[DFT (PBEsol)] TlFrIBr in P2/m: transverse sound velocity vt of the polycrystalline aggregate = 0.987 km/s, ΘD (elastic) = 92.15 K
[DFT (PBEsol)] Sr2As2O2Te2Se in C2/m: transverse sound velocity vt of the polycrystalline aggregate = 2.175 km/s, ΘD (elastic) = 251.9 K
[DFT-LDA] Cd2SnSiAs4 in I-4: transverse sound velocity vt of the polycrystalline aggregate = 2.288 km/s, ΘD (elastic) = 260.6 K
[DFT (PBEsol)] BAl2P2As in I-4m2: transverse sound velocity vt of the polycrystalline aggregate = 4.152 km/s, ΘD (elastic) = 525.2 K
[DFT (PBEsol)] Mg4STe3 in Amm2: transverse sound velocity vt of the polycrystalline aggregate = 1.925 km/s, ΘD (elastic) = 206.7 K
[DFT (PBEsol)] AgAuCu3 in C2/c: transverse sound velocity vt of the polycrystalline aggregate = 1.776 km/s, ΘD (elastic) = 249.9 K
[CHGNet 0.3.0 (machine-learned potential)] ordered Ba0.5Sr0.5WO4 in I-4: transverse sound velocity vt of the polycrystalline aggregate = 1.674 km/s, ΘD (elastic) = 220.7 K
[DFT (PBEsol)] SnGe2Se6 in C2/c: transverse sound velocity vt of the polycrystalline aggregate = 1.493 km/s, ΘD (elastic) = 163.3 K